{"compound": "K2MgSnTe4", "space_group": "I-42m", "system": "(100) surface, 17.1 Å film", "method": "DFT-HSE06", "ionization potential [eV]": 6.01}
{"compound": "K₆CuSi₂O₈", "space_group": "P1̄", "system": "point defect S_O (site 3 of 4), 6.25% S", "method": "DFT-HSE06", "a-axis lattice constant [angstrom]": 6.309, "b lattice parameter [angstrom]": 6.773, "c [angstrom]": 7.688, "avg. dopant–NN distance [angstrom]": 2.163, "atomic volume change ΔΩ/Ω_0 [%]": 4.138}
{"compound": "M'-LuTaO₄", "space_group": "P2/c", "system": "point defect Nb_Lu, 1 in 4", "method": "DFT-HSE06", "calculated largest eigenvalue gap in the neighborhood of the Fermi level [eV]": 3.528, "calculated energy of the lowest unoccupied state relative to the highest occupied state [eV]": 1.611, "total magnetic moment per cell [μ_B]": 2, "maximum atom-resolved spin moment [μ_B]": 1.457}
{"compound": "W₇Mo₅", "space_group": "Cmmm", "system": "neutral point defect V_W (site 1 of 3), 24-atom cell", "method": "DFT-r2SCAN", "electronic DOS in a window of about ±0.4 eV centered on the Fermi energy [states/eV per atom]": 0.554}